Relaxed structures from a DFT study of interstitial H near the interface of HfO2 on GaAs(110)

They can include metastable forms and reference structures, such as a clean host or a free molecule. Learned potentials proposed many of the starting structures, and made any amorphous part.

A periodic cell (As48Ga48H5Hf39O78, charge -1), relaxed in r2SCAN:
218
Lattice="11.3358 0 0 0 12.0234 0 -0.0142 0.5917 27.5038" pbc="T T T"
As 7.048 0.129 0.02
Ga 8.23 2.274 0.129
As 1.094 4.108 0.323
As 6.911 4.37 0.333
As 1.045 11.846 0.421
Ga 8.666 10.374 0.501
Ga 2.666 10.08 0.628
Ga 8.484 6.184 0.656
As 1.262 8.03 0.731
As 7.303 8.326 0.7
Ga 2.574 5.976 0.792
Ga 5.779 0.29 2.203
As 4.172 2.155 2.2
As 9.807 2.166 2.238
Ga 5.621 4.09 2.446
As 4.319 10.253 2.399
Ga 11.275 0.182 2.528
Ga 11.29 4.086 2.485
As 4.292 6.156 2.494
Ga 5.651 8.216 2.527
As 9.932 6.14 2.591
As 9.894 10.21 2.607
Ga 11.241 8.196 2.721
Ga 8.49 2.146 4.335
Ga 3.003 2.156 4.339
As 7.047 0.164 4.353
As 1.477 4.124 4.409
As 7.069 4.144 4.442
Ga 2.857 10.235 4.413
As 1.453 0.225 4.46
Ga 8.457 6.146 4.531
Ga 2.844 6.17 4.484
As 7.058 8.165 4.527
Ga 8.433 10.194 4.537
As 1.465 8.2 4.569
Ga 5.681 0.177 6.381
As 9.925 2.172 6.356
Ga 0.033 4.162 6.392
As 4.248 10.204 6.446
Ga 0.024 0.183 6.467
As 4.258 2.161 6.46
Ga 5.676 4.154 6.459
As 4.264 6.166 6.496
As 9.94 6.171 6.48
Ga 0.011 8.189 6.54
Ga 5.648 8.19 6.507
As 9.934 10.194 6.495
Ga 8.515 2.177 8.369
As 1.454 4.178 8.391
As 7.115 12.179 8.376
Ga 2.848 2.159 8.465
As 7.09 4.174 8.464
Ga 2.862 6.181 8.507
Ga 8.513 6.179 8.474
As 1.446 8.179 8.524
As 7.096 8.196 8.489
Ga 2.836 10.208 8.46
Ga 8.546 10.184 8.512
As 1.408 12.198 8.509
As 9.978 2.198 10.35
Ga 0.066 4.193 10.379
Ga 5.68 12.189 10.352
As 4.242 2.152 10.486
Ga 5.636 4.173 10.454
As 4.265 6.204 10.533
As 9.937 6.17 10.468
Ga 0.06 8.14 10.545
Ga 5.655 8.23 10.473
As 4.207 10.215 10.482
As 10 10.157 10.524
Ga 0.027 12.205 10.562
As 7.283 12.184 12.219
Ga 8.504 2.276 12.268
As 1.53 4.168 12.343
As 7.038 4.192 12.45
Ga 8.396 6.212 12.376
As 7.035 8.229 12.474
Ga 8.579 10.124 12.514
Ga 2.748 10.211 12.508
Ga 2.921 2.13 12.592
As 1.468 8.114 12.582
Ga 2.982 6.141 12.664
As 1.373 12.232 12.659
Ga 5.683 12.104 13.947
As 10.023 2.337 14.218
Ga 0 4.495 14.165
As 9.685 6.241 14.423
Ga 11.192 8.196 14.429
As 4.166 10.23 14.424
Ga 5.714 4.163 14.541
Ga 5.66 8.248 14.527
As 4.354 2.068 14.579
As 9.807 10.193 14.692
Ga 11.136 12.233 14.655
As 4.313 6.182 14.765
H 8.976 2.4 15.309
O 1.183 5.057 15.433
O 6.514 11.682 15.596
H 6.608 8.479 15.744
O 7.056 4.133 15.955
O 0.42 8.021 16.32
O 0.101 0.738 16.532
Hf 4.387 11.935 16.63
Hf 8.355 5.632 16.757
Hf 1.577 6.258 16.839
O 8.683 7.896 17.231
O 9.085 3.831 17.33
Hf 10.258 9.073 17.341
O 6.553 6.309 17.427
Hf 7.254 11.621 17.388
O 3.106 1.2 17.481
O 5.882 1.206 17.463
O 2.758 10.764 17.494
Hf 6.952 2.879 17.619
O 3.246 7.503 17.63
O 8.56 1.318 17.711
Hf 10.425 2.357 17.687
O 2.904 4.934 17.73
O 5.115 3.789 17.833
O 5.397 10.52 17.775
O 8.999 10.665 17.819
O 0.229 5.534 18.041
Hf 4.66 5.96 18.011
Hf 1.318 12.206 18.078
O 1.111 2.482 18.218
Hf 3.231 3.033 18.39
Hf 3.73 9.298 18.489
O 0.092 10.439 18.672
O 8.729 5.964 18.768
Hf 7.424 7.577 18.957
O 10.673 7.953 19.055
O 10.84 0.952 19.157
O 5.297 7.772 19.226
O 7.261 11.793 19.493
Hf 9.338 11.723 19.604
O 7.2 3.239 19.653
O 10.462 3.478 19.704
Hf 10.569 5.949 19.655
O 4.993 5.238 19.947
O 2.177 9.092 19.866
O 7.732 9.283 19.898
O 1.948 0.68 20.004
O 4.383 2.146 20.016
O 2.294 3.748 20.072
O 4.236 10.364 20.231
Hf 0.189 9.184 20.376
Hf 0.761 2.417 20.502
Hf 6.305 10.474 20.665
Hf 5.573 3.452 20.936
O 7.257 6.835 20.85
O 8.947 1.271 20.97
Hf 8.812 3.415 20.951
O 0.698 6.388 21.038
O 10.154 10.634 21.088
Hf 3.53 0.589 21.238
O 9.439 5.309 21.247
Hf 5.269 6.747 21.315
O 3.309 7.077 21.413
Hf 2.268 5.16 21.574
O 5.464 12.115 21.608
O 10.077 8.058 21.667
Hf 3.156 9.163 21.751
O 5.316 8.807 21.889
O 0.918 3.712 22.144
O 7.256 4.355 22.131
O 0.189 1.303 22.152
O 4.197 4.375 22.211
O 1.165 8.939 22.233
O 7.553 10.864 22.346
O 2.979 1.883 22.548
Hf 8.198 6.272 22.607
O 3.095 11.066 22.588
O 5.974 2.335 22.683
Hf 9.209 9.579 22.733
Hf 9.682 0.876 22.865
O 9.356 2.991 22.861
Hf 0.213 7.271 23.064
O 5.917 6.513 23.219
O 7.762 8.282 23.349
O 1.839 5.982 23.365
Hf 6.274 12.289 23.41
O 10.005 6.088 23.642
O 10.023 11.127 23.801
Hf 0.909 2.44 23.887
Hf 4.3 3.1 23.91
Hf 5.818 8.659 23.932
Hf 7.655 3.196 24.037
O 3.553 8.797 23.95
O 7.924 1.146 24.053
O 10.278 8.614 24.169
O 5.543 10.62 24.305
O 4.615 1 24.487
O 7.858 5.333 24.511
O 10.632 1.411 24.642
O 2.492 3.419 24.598
Hf 3.421 11.446 24.572
O 1.704 12.458 24.681
O 0.204 4.304 24.83
O 4.085 5.117 24.831
O 5.965 3.537 25.024
O 0.893 7.301 25.162
Hf 2.074 5.347 25.254
Hf 5.889 5.702 25.261
Hf 9.864 5.121 25.43
O 0.951 9.892 25.35
Hf 11.269 11.666 25.432
O 5.738 7.646 25.593
Hf 2.549 8.583 25.672
O 8.868 3.392 25.811
H 0.98 2.407 25.974
Hf 10.716 8.583 26.088
O 3.41 10.355 26.32
O 3.115 6.822 26.446
O 9.689 6.85 26.577
O 9.937 10.396 26.584
H 3.533 2.392 26.716
H 6.39 8.88 27.008
Ga 2.053 2.471 27.193

A periodic cell (As48Ga48H5Hf39O78, charge -1), relaxed in r2SCAN:
218
Lattice="11.3358 0 0 0 12.0234 0 -0.0142 0.5917 27.5038" pbc="T T T"
As 6.936 0.177 0.019
Ga 8.148 2.294 0.108
As 1.381 0.12 0.326
As 6.896 4.425 0.295
Ga 8.904 10.747 0.287
As 1.372 4.045 0.445
Ga 2.909 2.076 0.457
Ga 8.453 6.267 0.618
As 7.408 8.479 0.642
Ga 2.728 10.147 0.589
As 1.329 8.079 0.723
Ga 2.665 6.037 0.807
Ga 5.827 0.196 2.227
As 9.837 2.188 2.171
Ga 0.093 0.261 2.394
Ga 11.308 4.118 2.435
Ga 5.68 4.204 2.427
As 4.35 10.219 2.404
As 4.327 2.152 2.455
As 4.353 6.238 2.513
As 9.954 6.177 2.531
Ga 5.788 8.242 2.459
As 9.979 10.323 2.478
Ga 11.247 8.25 2.661
Ga 8.548 2.175 4.285
As 1.467 0.239 4.442
As 7.103 0.194 4.353
As 1.467 4.186 4.401
As 7.118 4.174 4.422
Ga 2.887 10.251 4.402
Ga 8.532 10.252 4.45
Ga 2.927 2.2 4.456
Ga 2.864 6.22 4.472
Ga 8.51 6.185 4.496
As 1.461 8.238 4.536
As 7.142 8.22 4.492
As 9.949 2.199 6.336
Ga 5.711 0.194 6.368
Ga 0.047 4.196 6.394
Ga 5.708 4.196 6.435
As 4.276 10.226 6.431
Ga 0.044 0.208 6.45
As 4.298 2.194 6.478
As 4.297 6.209 6.474
As 9.96 6.2 6.469
Ga 0.035 8.216 6.522
Ga 5.703 8.228 6.463
As 9.964 10.222 6.462
Ga 8.534 2.2 8.347
As 7.132 0.179 8.368
As 1.48 4.205 8.383
As 7.109 4.199 8.449
Ga 2.859 10.229 8.445
As 1.431 0.197 8.492
Ga 2.869 2.183 8.471
Ga 2.891 6.209 8.49
Ga 8.53 6.205 8.458
As 1.467 8.201 8.509
As 7.114 8.221 8.471
Ga 8.564 10.206 8.479
As 9.992 2.216 10.333
Ga 5.696 12.204 10.347
Ga 0.082 4.212 10.365
Ga 5.649 4.191 10.44
As 4.258 2.168 10.488
As 4.279 6.221 10.523
As 9.949 6.187 10.455
Ga 0.072 8.158 10.528
Ga 5.669 8.248 10.454
As 4.219 10.23 10.472
As 10.011 10.174 10.5
Ga 0.041 12.22 10.541
As 7.291 12.196 12.22
Ga 8.515 2.287 12.253
As 1.537 4.18 12.333
As 7.046 4.201 12.439
Ga 8.403 6.222 12.362
As 7.042 8.239 12.458
Ga 8.587 10.133 12.493
Ga 2.753 10.218 12.495
Ga 2.924 2.139 12.586
As 1.467 8.123 12.574
As 1.378 12.24 12.644
Ga 2.987 6.154 12.654
Ga 5.684 12.111 13.946
As 10.033 2.341 14.207
Ga 0.002 4.503 14.152
As 9.678 6.241 14.418
Ga 11.186 8.197 14.423
As 4.169 10.233 14.412
Ga 5.704 4.165 14.524
Ga 5.664 8.251 14.512
As 4.348 2.072 14.575
Ga 11.132 12.226 14.634
As 9.799 10.193 14.68
As 4.314 6.189 14.755
H 8.979 2.403 15.292
O 1.185 5.073 15.416
O 6.497 11.685 15.603
H 6.613 8.481 15.73
O 7.026 4.128 15.954
O 0.403 8.022 16.321
O 0.076 0.712 16.518
Hf 4.368 11.925 16.628
Hf 8.326 5.621 16.742
Hf 1.553 6.256 16.842
O 8.656 7.899 17.218
O 9.062 3.825 17.313
Hf 10.238 9.069 17.34
O 6.522 6.302 17.428
Hf 7.236 11.619 17.396
O 3.073 1.186 17.47
O 5.845 1.198 17.475
O 2.731 10.747 17.484
Hf 6.918 2.87 17.62
O 3.225 7.49 17.634
O 8.516 1.321 17.679
Hf 10.382 2.333 17.658
O 2.875 4.92 17.727
O 5.082 3.784 17.843
O 5.37 10.513 17.779
O 8.983 10.668 17.822
O 0.2 5.517 18.027
Hf 4.63 5.943 18.016
Hf 1.287 12.183 18.065
O 1.072 2.458 18.205
Hf 3.204 3.015 18.387
Hf 3.701 9.293 18.492
O 8.703 5.957 18.747
O 0.071 10.411 18.681
Hf 7.408 7.577 18.935
O 10.636 7.931 19.048
O 10.797 0.923 19.134
O 5.271 7.763 19.228
O 7.243 11.797 19.5
Hf 10.536 5.925 19.641
Hf 9.315 11.688 19.633
O 7.151 3.216 19.655
O 10.41 3.451 19.677
O 2.155 9.065 19.868
O 7.695 9.287 19.874
O 1.923 0.661 19.99
O 4.339 2.131 20.038
O 4.921 5.226 19.977
O 2.248 3.725 20.054
O 4.199 10.372 20.231
Hf 0.164 9.142 20.381
Hf 0.71 2.394 20.453
Hf 6.278 10.476 20.669
O 7.244 6.827 20.829
Hf 8.769 3.385 20.94
O 8.926 1.244 20.984
Hf 5.524 3.441 20.973
O 0.673 6.373 21.018
O 10.138 10.595 21.106
Hf 3.485 0.573 21.248
O 9.401 5.278 21.226
Hf 5.255 6.782 21.28
O 3.284 7.056 21.441
Hf 2.261 5.148 21.551
O 5.418 12.102 21.626
O 10.045 8.028 21.672
Hf 3.127 9.154 21.761
O 5.298 8.817 21.875
O 0.15 1.265 22.095
O 0.88 3.677 22.111
O 7.205 4.334 22.111
O 4.104 4.279 22.237
O 1.144 8.897 22.232
O 7.528 10.843 22.348
O 2.887 1.853 22.587
Hf 8.173 6.259 22.587
O 3.039 11.053 22.589
O 5.914 2.312 22.715
Hf 9.208 9.564 22.767
Hf 9.657 0.877 22.894
O 9.301 2.986 22.86
Hf 0.205 7.216 23.052
O 5.87 6.499 23.187
O 7.749 8.258 23.346
O 1.769 5.844 23.362
Hf 6.233 12.258 23.43
O 9.987 6.031 23.615
Hf 0.93 2.4 23.769
Hf 5.797 8.653 23.927
O 3.539 8.765 23.924
O 9.984 11.138 23.851
Hf 4.213 3.05 23.968
Hf 7.58 3.174 24.017
O 7.885 1.129 24.059
O 10.305 8.569 24.152
O 5.516 10.596 24.308
O 4.562 0.967 24.506
O 7.798 5.321 24.481
O 10.676 1.464 24.61
Hf 3.326 11.443 24.583
O 1.648 12.476 24.697
O 2.419 3.217 24.84
O 4.001 5.054 24.781
O 0.176 4.22 24.919
O 5.905 3.534 25.023
O 0.937 7.25 25.133
Hf 5.813 5.687 25.219
Hf 2.034 5.266 25.298
Hf 9.797 5.069 25.383
O 0.966 9.9 25.389
Hf 11.177 11.716 25.542
O 5.702 7.625 25.572
Hf 2.56 8.562 25.667
O 8.783 3.361 25.787
Hf 10.77 8.516 26.072
O 3.451 10.327 26.3
O 3.132 6.787 26.43
O 9.91 10.215 26.527
O 9.746 6.747 26.567
H 3.95 2.718 26.807
H 6.41 8.916 27.021
H 9.984 12.5 26.972

A periodic cell (As48Ga48H5Hf39O78, charge -1), relaxed in r2SCAN:
218
Lattice="11.3358 0 0 0 12.0234 0 -0.0142 0.5917 27.5038" pbc="T T T"
As 7.035 0.129 0.015
Ga 8.229 2.269 0.121
As 1.245 0.122 0.297
As 6.897 4.349 0.335
Ga 2.815 2.072 0.437
As 1.324 4.065 0.415
Ga 8.67 10.389 0.498
Ga 2.627 10.156 0.578
Ga 8.477 6.146 0.657
As 1.243 8.1 0.746
As 7.33 8.317 0.667
Ga 2.604 6.064 0.783
Ga 5.831 0.196 2.209
As 9.823 2.19 2.21
Ga 0.015 0.237 2.399
As 4.282 2.127 2.423
Ga 11.325 4.102 2.448
Ga 5.639 4.18 2.435
As 4.297 10.245 2.371
As 4.304 6.22 2.497
Ga 5.692 8.246 2.513
As 9.944 6.144 2.581
As 9.945 10.267 2.573
Ga 11.235 8.214 2.726
Ga 8.513 2.17 4.311
As 1.427 0.217 4.432
As 7.071 0.184 4.362
As 1.461 4.164 4.419
As 7.069 4.157 4.438
Ga 2.867 10.246 4.409
Ga 2.909 2.167 4.453
Ga 2.853 6.197 4.491
Ga 8.469 6.161 4.52
As 7.101 8.207 4.508
Ga 8.491 10.237 4.521
As 1.461 8.217 4.574
As 9.926 2.191 6.348
Ga 5.688 0.184 6.386
Ga 0.029 4.185 6.41
As 4.254 10.217 6.439
Ga 0.02 0.197 6.46
As 4.27 2.176 6.484
Ga 5.681 4.178 6.462
As 4.277 6.193 6.493
As 9.934 6.189 6.481
Ga 5.674 8.214 6.489
As 9.943 10.209 6.503
Ga 0.016 8.202 6.55
Ga 8.518 2.192 8.367
As 1.459 4.197 8.399
As 7.117 12.194 8.378
As 1.41 0.188 8.498
Ga 2.846 2.174 8.484
As 7.091 4.188 8.465
Ga 2.871 6.2 8.51
Ga 8.513 6.195 8.48
As 1.449 8.192 8.531
As 7.097 8.211 8.487
Ga 2.839 10.221 8.458
Ga 8.547 10.197 8.519
As 9.983 2.21 10.343
Ga 0.07 4.207 10.39
Ga 5.678 12.199 10.357
As 4.241 2.163 10.495
Ga 5.633 4.186 10.459
As 4.263 6.216 10.538
As 9.937 6.181 10.471
Ga 5.652 8.243 10.473
As 4.203 10.226 10.481
As 10.001 10.166 10.526
Ga 0.063 8.15 10.557
Ga 0.028 12.214 10.559
As 7.286 12.191 12.213
Ga 8.502 2.285 12.26
As 1.526 4.177 12.358
As 7.036 4.198 12.447
Ga 8.391 6.219 12.379
As 7.033 8.238 12.469
Ga 8.579 10.133 12.521
Ga 2.748 10.219 12.518
Ga 2.915 2.134 12.601
As 1.462 8.123 12.597
Ga 2.978 6.15 12.676
As 1.366 12.238 12.658
Ga 5.692 12.107 13.95
As 10.012 2.348 14.211
Ga 11.325 4.509 14.179
As 9.669 6.25 14.428
Ga 11.174 8.204 14.444
As 4.174 10.236 14.424
Ga 5.716 4.162 14.55
Ga 5.658 8.246 14.526
As 4.359 2.065 14.57
As 9.793 10.2 14.701
Ga 11.117 12.242 14.654
As 4.316 6.178 14.764
H 8.956 2.409 15.293
O 1.156 5.065 15.461
O 6.53 11.699 15.592
H 6.618 8.474 15.733
O 7.047 4.125 15.95
O 0.381 8.026 16.336
O 0.089 0.76 16.519
Hf 4.364 11.961 16.633
Hf 8.348 5.647 16.784
Hf 1.539 6.268 16.875
O 9.059 3.832 17.312
O 8.66 7.868 17.266
O 6.541 6.285 17.422
Hf 10.215 9.054 17.374
Hf 7.223 11.603 17.401
O 3.09 1.231 17.478
O 5.867 1.193 17.481
O 2.74 10.782 17.482
Hf 6.914 2.884 17.624
O 3.206 7.515 17.588
O 8.546 1.311 17.739
Hf 10.388 2.37 17.669
O 5.072 3.763 17.779
O 2.868 4.948 17.769
O 5.371 10.521 17.751
O 8.971 10.653 17.829
Hf 4.635 5.964 17.992
O 0.202 5.563 18.09
Hf 1.308 12.217 18.061
O 1.094 2.522 18.216
Hf 3.203 3.058 18.434
Hf 3.712 9.287 18.466
O 0.056 10.472 18.684
O 8.713 5.948 18.808
Hf 7.355 7.512 19.021
O 10.834 0.974 19.145
O 10.673 7.965 19.097
O 5.242 7.753 19.183
O 7.249 11.757 19.516
Hf 9.324 11.75 19.597
O 7.181 3.227 19.665
O 10.397 3.491 19.651
Hf 10.563 5.969 19.721
O 2.145 9.108 19.844
O 5.067 5.196 19.863
O 7.691 9.23 19.906
O 1.955 0.68 19.969
O 4.37 2.142 20.029
O 2.293 3.751 20.163
O 4.237 10.333 20.215
Hf 0.708 2.434 20.427
Hf 0.16 9.243 20.39
Hf 6.286 10.425 20.679
O 7.149 6.794 20.916
O 8.959 1.285 20.992
Hf 5.559 3.443 20.967
Hf 8.798 3.425 20.951
O 10.1 10.662 21.099
Hf 3.525 0.565 21.204
O 0.611 6.326 21.201
O 9.366 5.326 21.263
O 3.236 7.039 21.334
Hf 5.146 6.575 21.381
O 5.459 12.11 21.593
O 10.04 8.11 21.685
Hf 3.137 9.115 21.707
Hf 2.195 5.065 21.826
O 5.254 8.722 21.914
O 0.629 3.687 22.034
O 0.239 1.247 22.1
O 7.221 4.31 22.154
O 4.331 4.571 22.157
O 1.131 8.991 22.23
O 7.497 10.817 22.356
O 2.942 1.868 22.549
O 3.1 11.047 22.511
Hf 8.142 6.25 22.641
O 5.857 2.327 22.759
Hf 9.155 9.61 22.752
Hf 9.73 0.95 22.885
O 9.322 3.009 22.882
Hf 0.147 7.351 23.092
O 5.829 6.463 23.312
O 1.921 6.391 23.445
O 7.721 8.251 23.35
Hf 6.256 12.275 23.406
O 2.395 4.044 23.624
O 10.003 6.044 23.644
Hf 1.097 2.393 23.694
O 9.997 11.175 23.817
Hf 5.787 8.604 23.942
O 7.914 1.138 24.035
Hf 4.162 3.002 24.048
Hf 7.582 3.182 24.023
O 3.509 8.916 23.973
O 10.163 8.628 24.226
O 5.577 10.58 24.311
O 4.587 0.908 24.502
O 7.82 5.304 24.535
Hf 3.448 11.3 24.514
O 10.792 1.488 24.613
O 1.702 12.271 24.59
H 2.59 2.365 25.037
O 5.928 3.504 25.047
O 0.286 4.198 24.967
O 3.971 4.858 25.201
Hf 1.988 5.386 25.21
Hf 5.795 5.64 25.293
O 0.73 7.253 25.298
Hf 9.863 5.067 25.393
O 0.844 9.832 25.364
Hf 11.283 11.686 25.396
O 5.688 7.597 25.62
Hf 2.45 8.574 25.645
O 8.848 3.367 25.82
Hf 10.629 8.577 26.14
O 3.355 10.303 26.321
O 3.074 6.865 26.418
O 9.67 6.745 26.597
O 9.958 10.47 26.631
H 3.847 2.628 26.774
H 6.409 8.857 26.978

A periodic cell (As48Ga48H5Hf39O78, charge -1), relaxed in r2SCAN:
218
Lattice="11.3358 0 0 0 12.0234 0 -0.0142 0.5917 27.5038" pbc="T T T"
As 7.071 0.111 0.011
Ga 8.214 2.291 0.107
As 1.281 0.046 0.328
As 6.883 4.382 0.295
Ga 2.972 1.885 0.509
As 1.522 3.827 0.534
Ga 8.704 10.359 0.476
Ga 8.46 6.215 0.591
Ga 2.671 10.089 0.578
As 1.293 8.011 0.705
As 7.289 8.346 0.682
Ga 2.623 5.948 0.811
Ga 5.911 0.131 2.236
As 9.826 2.152 2.2
Ga 0.027 0.199 2.404
Ga 0.021 4.034 2.423
Ga 5.682 4.155 2.423
As 4.314 10.222 2.393
As 4.393 2.052 2.485
As 9.968 6.099 2.506
As 4.328 6.181 2.511
Ga 5.689 8.223 2.537
As 9.972 10.219 2.555
Ga 11.262 8.165 2.677
Ga 8.537 2.132 4.31
As 7.128 0.124 4.385
As 1.441 0.194 4.436
As 1.474 4.13 4.415
As 7.104 4.124 4.43
Ga 2.873 10.22 4.409
Ga 2.937 2.138 4.454
Ga 8.516 6.118 4.476
Ga 2.868 6.162 4.487
As 1.475 8.183 4.545
As 7.133 8.158 4.504
Ga 8.534 10.177 4.52
Ga 5.706 0.15 6.38
As 9.945 2.164 6.351
Ga 0.052 4.154 6.405
Ga 5.703 4.152 6.448
As 4.27 10.184 6.433
Ga 0.038 0.173 6.461
As 4.293 2.148 6.486
As 4.294 6.163 6.489
As 9.959 6.158 6.46
Ga 0.043 8.167 6.53
Ga 5.696 8.18 6.478
As 9.977 10.173 6.503
Ga 8.531 2.169 8.361
As 1.477 4.173 8.395
Ga 2.856 10.196 8.45
As 7.131 12.169 8.374
Ga 2.866 2.151 8.48
As 7.106 4.167 8.458
Ga 2.889 6.175 8.503
Ga 8.529 6.173 8.457
As 1.468 8.166 8.518
As 7.112 8.188 8.479
Ga 8.562 10.173 8.505
As 1.429 12.19 8.498
As 9.991 2.195 10.342
Ga 5.691 12.183 10.349
Ga 0.079 4.191 10.377
Ga 5.647 4.171 10.45
As 4.255 2.148 10.493
As 4.277 6.2 10.532
As 9.947 6.166 10.456
Ga 0.071 8.135 10.536
Ga 5.665 8.226 10.46
As 4.216 10.209 10.475
As 10.012 10.152 10.515
Ga 0.039 12.2 10.549
As 7.291 12.186 12.212
Ga 8.51 2.278 12.259
As 1.531 4.171 12.346
As 7.043 4.192 12.446
Ga 8.4 6.212 12.365
As 7.04 8.229 12.46
Ga 8.583 10.124 12.501
Ga 2.753 10.208 12.503
Ga 2.918 2.13 12.589
As 1.467 8.114 12.578
As 1.375 12.23 12.649
Ga 2.985 6.144 12.661
Ga 5.685 12.11 13.936
As 10.024 2.347 14.211
Ga -0.004 4.509 14.164
As 9.672 6.246 14.421
Ga 11.182 8.2 14.424
As 4.173 10.235 14.415
Ga 5.704 4.173 14.535
Ga 5.661 8.248 14.513
As 4.354 2.071 14.565
Ga 11.128 12.238 14.64
As 9.8 10.199 14.68
As 4.309 6.19 14.757
H 8.973 2.402 15.301
O 1.176 5.083 15.428
O 6.513 11.707 15.585
H 6.618 8.475 15.724
O 7.023 4.15 15.962
O 0.397 8.035 16.316
O 0.077 0.742 16.513
Hf 4.363 11.961 16.618
Hf 8.323 5.651 16.759
Hf 1.548 6.275 16.848
O 8.65 7.913 17.228
O 9.051 3.848 17.32
Hf 10.231 9.092 17.332
O 6.521 6.324 17.444
Hf 7.226 11.634 17.384
O 3.076 1.222 17.467
O 5.849 1.222 17.46
O 2.739 10.782 17.471
Hf 6.915 2.897 17.633
O 3.23 7.515 17.621
O 8.522 1.338 17.708
Hf 10.382 2.366 17.665
O 2.873 4.949 17.732
O 5.08 3.811 17.841
O 5.374 10.534 17.751
O 8.973 10.684 17.824
O 0.193 5.548 18.038
Hf 4.629 5.967 18.026
Hf 1.29 12.211 18.058
O 1.071 2.495 18.201
Hf 3.202 3.047 18.398
Hf 3.709 9.32 18.472
O 0.093 10.436 18.637
O 8.7 5.979 18.769
Hf 7.404 7.597 18.962
O 10.638 7.963 19.04
O 10.803 0.953 19.132
O 5.265 7.785 19.238
O 7.218 11.82 19.487
Hf 9.29 11.749 19.615
O 7.142 3.256 19.666
O 10.402 3.482 19.677
Hf 10.539 5.964 19.658
O 2.164 9.092 19.843
O 7.689 9.307 19.902
O 1.93 0.694 19.981
O 4.348 2.169 20.037
O 4.917 5.255 19.983
O 2.25 3.764 20.06
O 4.21 10.397 20.212
Hf 0.708 2.424 20.443
Hf 0.167 9.195 20.35
Hf 6.274 10.511 20.676
Hf 8.763 3.43 20.948
O 7.234 6.849 20.854
O 8.9 1.285 20.973
Hf 5.523 3.473 20.996
O 0.686 6.416 21.017
O 10.127 10.633 21.058
Hf 3.488 0.62 21.247
O 9.411 5.316 21.253
Hf 5.239 6.802 21.293
O 3.274 7.093 21.481
Hf 2.24 5.168 21.589
O 10.047 8.07 21.649
O 5.417 12.135 21.63
Hf 3.128 9.197 21.735
O 5.296 8.848 21.879
O 0.124 1.282 22.072
O 0.865 3.693 22.09
O 7.206 4.374 22.129
O 1.139 8.971 22.197
O 4.105 4.329 22.254
O 7.54 10.908 22.343
O 2.888 1.911 22.567
Hf 8.171 6.284 22.619
O 3.043 11.091 22.566
O 5.91 2.35 22.723
Hf 9.184 9.599 22.716
Hf 9.629 0.908 22.881
O 9.29 3.006 22.859
Hf 0.213 7.294 23.031
O 5.844 6.535 23.209
O 7.732 8.295 23.342
O 1.699 5.845 23.395
Hf 6.233 12.318 23.435
O 10.006 6.098 23.641
Hf 0.931 2.397 23.744
O 10.014 11.154 23.791
Hf 5.784 8.677 23.928
O 3.546 8.865 23.914
Hf 4.199 3.08 23.986
O 7.888 1.173 24.085
Hf 7.612 3.239 24.064
O 10.262 8.654 24.139
O 5.536 10.629 24.308
O 4.551 0.97 24.494
O 7.781 5.366 24.5
O 10.683 1.44 24.608
Hf 3.368 11.392 24.576
O 1.707 12.497 24.655
O 0.134 4.067 24.773
O 3.955 5.051 24.824
O 2.409 3.193 24.871
O 5.903 3.551 25.033
O 0.965 7.509 25.001
Hf 5.757 5.703 25.211
Hf 1.864 5.182 25.345
Hf 9.91 5.136 25.398
O 1.046 9.986 25.352
Hf 11.3 11.679 25.401
O 5.565 7.654 25.579
Hf 2.609 8.53 25.661
O 8.832 3.424 25.82
Hf 10.753 8.585 26.038
H 0.172 5.772 26.255
O 3.469 10.322 26.332
O 3.007 6.733 26.443
O 9.545 6.984 26.497
O 10.017 10.425 26.595
H 3.964 2.433 26.82
H 6.371 8.902 26.992
